First-principles data

Q: What does HSE06 give for the neutral N vacancy (V$_\text{N}$) (site 2 of 2) in YHf$_5$N$_6$ (C2/m) (36-atom supercell, referenced to the pure elements) (remark: doubtful: it includes the strain energy of another functional's geometry)?
A: The formation energy is 3.44 eV.

Task: estimate the rVV10 result for In$_2$HfSe$_3$ (P2$_1$/m).
Answer: bulk modulus 30 GPa

Q: What does WC give for SrYSb (I4/mmm)?
A: The density of states within about 0.4 eV of the Fermi level is 1.020 states/eV per atom.

Task: estimate the PET-MAD-S 1.6 (machine-learned potential) result for Pt substituting for Nb in Nb3Au (Pm-3n) (1 in 24).
Answer: substitution energy -0.77 eV

Q: What does PBEsol give for C on the N site (C$_\text{N}$) (next to 1 In and 5 Sc) in Y$_2$Sc$_3$In$_2$N$_7$ (I4mm) (7.14% C substitution) (remark: doubtful)?
A: The net spin moment of the cell is 0.153 μB and the largest spin moment on one atom is 0.029 μB.

Q: What does PBEsol give for Ca substituting for Mg in Mg2Pt3Si (R-3m) (1 in 8)?
A: The density of states within about 0.4 eV of the Fermi level is 0.279 states/eV per atom.

Q: What does HSE06 give for the (110) surface of TaNbMoMn (P4mm) (13.2 Å film) (remark: doubtful: the cells may be in different spin or electronic states, so their differences needn't come from the stated change)?
A: The work function is 4.59 eV.

Task: estimate the SOGGA result for Ag substituting for Ti (site 2 of 3) in Ti3TaAl2C2 (P3m1) (1 in 12).
Answer: density of states within about 0.4 eV of the Fermi level 0.500 states/eV per atom

Q: What does r2SCAN+rVV10 give for Sb$_2$ScAlO$_6$ (R3m)?
A: The hole mass (harmonic mean over directions) is 1.795 m_e and the energy of mixing from SbAlO3 and SbScO3 in the R3m structure is 14.60 meV/atom.

Task: estimate the HISS+SOC result for a sheet of Ga3TeSeS (Cm) (2 layers) (remark: doubtful).
Answer: ionization potential 5.51 eV

Q: What does SG4 give for a neutral Zr vacancy (site 2 of 2) in Zr3Pd12In (P4/mmm) (32-atom cell, from the pure elements) (remark: doubtful: it includes the strain energy of another functional's geometry)?
A: The formation energy is 5.66 eV.

Task: estimate the r2SCAN result for neutral interstitial Sb (Sb$_\text{i}$) in Pd$_3$NiSb$_8$ (R-3) (24-atom simulation cell).
Answer: largest shift of a host atom 2.037 Å

Q: What does PBEsol give for the (010) surface of ordered CuTe$_{0.5}$Se$_{1.5}$ (Cc) (17.1 Å slab)?
A: The surface energy is 0.20 J/m².

Q: What does HISS give for the (10-10) surface of Ba$_2$Mg$_6$Sn$_3$ (P-62m) (22.7 Å slab)?
A: The work function is 3.05 eV.

Q: What does v2-sregTM give for a neutral Pb vacancy in Zr2PbO2 (I4/mmm) (25-atom cell)?
A: The density of states within about 0.4 eV of the Fermi level is 0.480 states/eV per atom.

Q: What does r2SCAN give for LaTl$_2$BiSe$_4$ (P2/m)?
A: The hole mass (harmonic mean over directions) is 0.390 m_e, the shear modulus (Hill average) is 20.27 GPa, the Young's modulus (Hill average) is 51.87 GPa, the Poisson's ratio (Hill average) is 0.280, the longitudinal speed of sound in a polycrystal is 3.052 km/s and the transverse speed of sound in a polycrystal is 1.688 km/s.

Q: What does LDA give for a neutral Al interstitial in Mg3Al2Se6 (R3) (33-atom cell, from the pure elements) (remark: doubtful: it includes the strain energy of another functional's geometry)?
A: The formation energy is 1.63 eV.

Q: What does SevenNet-l3i5 (machine-learned potential) give for SrMg$_5$Sn$_2$O (Cm)?
A: The volume is 21.5 Å³ per atom.

Q: What does r2SCAN+rVV10+SOC give for Pb on the Ag site (Pb$_\text{Ag}$) (site 1 of 3) in Sr$_2$Ag$_4$SnGe$_3$ (C222) (1 in every 12 substituted)?
A: The density of states within about 0.4 eV of the Fermi level is 0.347 states/eV per atom.

Q: What does r2SCAN give for Se substituting for N (site 3 of 3) in Y2C3N6 (C2/m) (1 in 18)?
A: The calculated widest gap near the Fermi level is 1.052 eV and the calculated gap between filled and empty levels is 1.052 eV.

Task: estimate the MS-B86bl result for the (0001) surface of Pd$_3$AuBi$_6$Sb$_2$ (R-3) (7.9 Å slab) (remark: doubtful: the cells may differ in a second way, such as a distortion that only some of them made, so their differences needn't come from the stated change).
Answer: density of states within about 0.2 eV of the Fermi level 0.499 states/eV per atom

Q: What does rVV10 give for the (110) surface of Al$_2$CO (I-42d) (4.7 Å slab) (remark: doubtful: it includes the strain energy of another functional's geometry)?
A: The surface energy is 2.14 J/m².

Task: estimate the HSE06 result for Cd3STe2 (Imm2).
Answer: lattice constant a 4.480 Å, lattice constant b 13.47 Å, lattice constant c 6.310 Å, density 5.448 g/cm³, mean distance to the nearest neighbour 2.651 Å and shortest distance between two atoms 2.552 Å

Q: What does rev-vdW-DF2 give for Ta3Nb2VC6 (C2/m)?
A: The density of states within about 0.4 eV of the Fermi level is 0.405 states/eV per atom.